reaction Ru(acac)* + H* → Ru* + Hacac* on Ru(0001), Hacac: acetylacetone (enol), acac: acetylacetonate
functional: rev-vdW-DF2
remark: this method puts whole depositions too far uphill
reaction energy E_rxn, non-interacting separate adsorbates: 0.36 eV

bare molybdenum(110), reaction MoO2(acac)2 → MoO(acac)2* + O* (MoO2(acac)2 = bis(acetylacetonato)dioxomolybdenum), surface cell area 1.54 nm²
functional: rev-vdW-DF2//r²SCAN+rVV10
remark: not checked against measurements; a structure isn't fully relaxed; other bonds change too
ΔE, separated reactants → adsorbed products, annealed surface: -6.71 eV